Computed values

sodium stannate (Na2SnO3) (C2/c, no. 15), p-type conduction by r²SCAN with spin–orbit coupling (remark: The holes are so heavy that they may hop rather than move in bands, which the calculation assumes) → absolute Seebeck coefficient S(T = 600 K) at doping level N = 1e+18 cm⁻³ 944 uV/K, absolute Seebeck coefficient S(T = 600 K) at doping level N = 1e+19 cm⁻³ 746 uV/K, absolute Seebeck coefficient S(T = 600 K) at doping level N = 1e+20 cm⁻³ 548 uV/K, absolute Seebeck coefficient S(T = 600 K) at doping level N = 1e+21 cm⁻³ 350 uV/K
PbZrO3 (Amm2) by DFT-r2SCAN → average electronic contribution to the dielectric constant 5.49 [expt.: PbZrO3 (Pbam): electronic permittivity = 4.8]
IrHoGe2 (Immm, no. 71) by DFT-r2SCAN → r.m.s. amplitude of vibration of holmium parallel to the a axis at 298 K 0.081 Å, u_rms(Ho) along b at 298 K 0.081 Å, rms vibrational amplitude of holmium in the c direction at 298 K 0.083 Å, r.m.s. amplitude of vibration of iridium parallel to the a axis at 298 K 0.068 Å, u_rms(Ir) along b at 298 K 0.059 Å, rms vibrational amplitude of iridium in the c direction at 298 K 0.069 Å
Ca2LuNbO6 (P21/c) by DFT-r2SCAN → total (electronic + ionic) dielectric constant 34.5
ZnMnIrO6 (P-31c), at 600 K by r²SCAN+U → 50% quantile of the κL-weighted phonon frequency distribution for a 100 nm grain size 80 cm^-1, 90% quantile of the κL-weighted phonon frequency distribution for a 100 nm grain size 273 cm^-1
Sc2O2Te (I4/mmm, no. 139) by r²SCAN with spin–orbit coupling (remark: The undoped crystal's own electrons and holes change the coefficient by 10 μV/K or more up to 10¹⁹ per cm³ at 600 K and up to 10²⁰ at 900 K, and the second set's often at heavier doping and lower temperature too. Those values hang on the gap, and on giving electrons and holes the same relaxation time. r2SCAN usually makes a gap too narrow. HSE06 gives these bands a gap of 0.55 eV) → intrinsic carrier density at 300 K 1.2e+17 per cm³, intrinsic carrier density at 600 K 9.3e+18 per cm³, intrinsic carrier density at 900 K 4.6e+19 per cm³
lithium hexathiohypodiphosphate (Li4P2S6) (P-3m1, no. 164) by DFT-r2SCAN → total (electronic + ionic) dielectric constant 10.6
SnAg2BaSe2S2 (C2, no. 5) by HSE06 with spin–orbit coupling → 600 K conductivity-to-relaxation-time ratio (undoped) 4.2e-05 ×10¹⁸ per Ω m s, 900 K conductivity-to-relaxation-time ratio (undoped) 0.0029 ×10¹⁸ per Ω m s
MnMg5Se6 (C2/m, no. 12) by DFT-r2SCAN → Mg phonon band center 200 cm^-1, Mn phonon band center 126 cm^-1, Se phonon band center 132 cm^-1
tellurium trioxide (TeO3) (Pnna, no. 52), electrons in the conduction band by HSE06 with spin–orbit coupling → peak thermoelectric power factor per relaxation time at 300 K 2.7 ×10¹⁰ W/(m K² s), peak thermoelectric power factor per relaxation time at 600 K 7.5 ×10¹⁰ W/(m K² s), peak thermoelectric power factor per relaxation time at 900 K 13 ×10¹⁰ W/(m K² s)
indium tellurate (In2TeO6) (Pnnm, no. 58), 600 K by DFT-r2SCAN → 50% quantile of the κL-weighted phonon frequency distribution for a 100 nm grain size 73 cm^-1, 90% quantile of the κL-weighted phonon frequency distribution for a 100 nm grain size 161 cm^-1
GaCsH4 (Pnma, no. 62) by DFT-r2SCAN → average on-site IFC (Cs) 24 N/m, average on-site IFC (Ga) 277 N/m, average on-site IFC (H) 80 N/m
Mg5CaS6 (C2/m, no. 12) by DFT-r2SCAN → r.m.s. amplitude of vibration of sulfur parallel to the a axis at 298 K 0.083 Å, u_rms(S) along b at 298 K 0.083 Å, rms vibrational amplitude of sulfur in the c direction at 298 K 0.083 Å
AlNiS2 (I2_12_12_1, no. 24) by DFT-r2SCAN → average on-site IFC (Ni) 92 N/m, average on-site IFC (Al) 195 N/m, average on-site IFC (S) 182 N/m
ZnMg2LaP3 (P6_3/mmc, no. 194), 600 K by DFT-r2SCAN → 100 × F_cubic/F_harmonic at classical thermal displacements 27, % of heat-carrying phonon scattering from 4ph processes 11, percentage of lattice thermal conductivity from wave-like tunnelling 4
Co6MgP4 (P-6m2, no. 187) by DFT-r2SCAN → root-mean-square displacement of Mg along one axis at 298 K 0.086 Å, root-mean-square displacement of Co along one axis at 298 K 0.062 Å, root-mean-square displacement of P along one axis at 298 K 0.060 Å
PbMnO4B (Pnma, no. 62), 300 K by r²SCAN+U → 100 × F_cubic/F_harmonic at classical thermal displacements 14, % of heat-carrying phonon scattering from 4ph processes 8, percentage of lattice thermal conductivity from wave-like tunnelling 13
hafnium germanate (HfGeO4) (I4_1/amd, no. 141), electrons in the conduction band by HSE06 with spin–orbit coupling → absolute Seebeck coefficient S(T = 600 K) at doping level N = 1e+18 cm⁻³ -488 uV/K, absolute Seebeck coefficient S(T = 600 K) at doping level N = 1e+19 cm⁻³ -293 uV/K, absolute Seebeck coefficient S(T = 600 K) at doping level N = 1e+20 cm⁻³ -121 uV/K
Ba5P5I3 (C2/m, no. 12) by r²SCAN+rVV10 (remark: without LO-TO splitting) → highest-frequency Γ mode without LO–TO splitting 491 cm^-1
barium gallate (BaGa2O4) (Ama2, no. 40), 300 K by DFT-r2SCAN → median mean free path Λ of thermal energy carriers 2.3 nm, median speed of heat-carrying phonons 2.0 km/s, median lifetime of heat-carrying phonons 1.4 ps
LaY7O12 (I212121), La 3d5/2 core level by DFT-HSE06 → binding energy with respect to the top of the valence band 826.39 eV
PdSnSe3 (C2/m), at 300 K by r²SCAN+rVV10 → 100 × F_cubic/F_harmonic at classical thermal displacements 18, % of heat-carrying phonon scattering from 4ph processes 17, percentage of lattice thermal conductivity from wave-like tunnelling 1
SnZrCa2O6 (R3, no. 146) by DFT-r2SCAN → no 1.999, nc 1.971
RuLaSi3 (I4mm, no. 107) by DFT-r2SCAN → highest phonon energy ħω_max 49 meV
zinc-blende CdTe (F-43m) by r²SCAN+rVV10 and r²SCAN (remark: signs depend on the cell's orientation) → piezoelectric modulus d14 4.5 pC/N [expt.: piezoelectric coefficient d14 = 1.68 pC/N (zincblende)]
RhSbAs (P2_1/c, no. 14) by HSE06 with spin–orbit coupling → 300 K conductivity-to-relaxation-time ratio (undoped) 3.5e-05 ×10¹⁸ per Ω m s, 600 K conductivity-to-relaxation-time ratio (undoped) 0.038 ×10¹⁸ per Ω m s, 900 K conductivity-to-relaxation-time ratio (undoped) 0.53 ×10¹⁸ per Ω m s
CaFeOSe (Pnma) by r²SCAN and HSE06 → largest ωLO among the polar modes 628 cm^-1
CaCu5-type Cu5Sr (P6/mmm, no. 191) by DFT-r2SCAN → rms vibrational amplitude of strontium in the c direction at 298 K 0.108 Å, rms vibrational amplitude of strontium in a direction perpendicular to c at 298 K 0.092 Å, rms vibrational amplitude of copper in the c direction at 298 K 0.084 Å, rms vibrational amplitude of copper in a direction perpendicular to c at 298 K 0.100 Å
CdLi2I4 (I-4, no. 82) by r²SCAN+rVV10 (remark: without LO-TO splitting) → highest-frequency Γ mode without LO–TO splitting 312 cm^-1
Lu2Mn2O7 (Fd-3m), at 300 K by r²SCAN+U → 50% quantile of the κL-weighted phonon frequency distribution for a 100 nm grain size 84 cm^-1, 90% quantile of the κL-weighted phonon frequency distribution for a 100 nm grain size 363 cm^-1
RuRhSr2O6 (R-3, no. 148) by DFT-r2SCAN → theoretical minimum vertical gap between the valence and conduction bands 0.48 eV
Mn2Ba2OSe2F2 (I4/mmm, no. 139), 300 K by DFT-r2SCAN → lattice thermal conductivity κL of an individual 100 nm crystallite along the a axis 2.3 W/mK, single-grain lattice thermal conductivity κl (b axis, 100 nm grain) 2.3 W/mK, c-axis κph within one 100 nm crystallite 1.1 W/mK